Calculated properties

| Crystal | Symmetry | Method | E_f [eV per atom] |
|---|---|---|---|
| cubic Na15Pb4 | I-43d, cubic | DFT (r2SCAN) | -0.21 |
| tetragonal MgMnTaO6 | P4_2nm, tetragonal | r²SCAN+U | -2.45 |
| cubic LiAg3TiSe4 | P-43m, cubic | r²SCAN+rVV10 | -0.68 |
| trigonal Ba2Sr7 | P-31m, trigonal | DFT (r2SCAN) | 0.00 |